Calculated properties

Calculations on nickel iridium oxide (NiIrO4) [Cmmm] with r²SCAN yield a volume of 10.2 Å³ per atom.
Calculations on BaSrSiO4 [P3] with r²SCAN yield an energy of formation of -3.23 eV per atom.
With HSE06+D3, we obtain for Rb2LiAlAs2 [Cmce] an energy of formation of -0.77 eV per atom.
Calculations on rubidium gadolinium scandium oxide (Rb2GdScO4) [P2/m] with r2SCAN+rVV10 yield a density of 5.68 g/cm³ and a cohesive energy of 5.63 eV/atom.
With r2SCAN+rVV10, we obtain for potassium niobium oxide (KNbO2) [P63/mmc] an energy of formation of -2.39 eV per atom.
Calculations on the (001) surface of RaCu2TiS4 [P2221] with r2SCAN+rVV10 yield a semilocal ionisation energy of 2.48 eV and a semilocal electron affinity of 0.92 eV.
Calculations on YOF [P21/c] with r2SCAN+U, at the ground state's structure yield an estimated depth of Ce³⁺'s 5d level below the conduction band of 0.74 eV.
Calculations on SnPbK2Br2Cl4 [P1] with r2SCAN+rVV10 yield a net moment of 0.00 μB per atom.
With revTPSS, we obtain for CrTiN2 [I41/amd] a largest atomic moment of 2.02 μB, a magnetisation of 0.68 T, a size of the spin polarisation at Fermi level of 40 % and a lead of parallel spins over the best other order of 34 meV per magnetic atom.
With r2SCAN+rVV10, we obtain for SnGeO2F4 [P21/c] an energy of formation of -2.31 eV per atom.
With r²SCAN, we obtain for Tl2WO4 [C2] (remark: without LO-TO splitting) a top optical phonon of 931 cm⁻¹.
With r2SCAN+rVV10, we obtain for the C3AsN3F8(11-1) surface [C2/c] a surface energy of 0.11 J/m².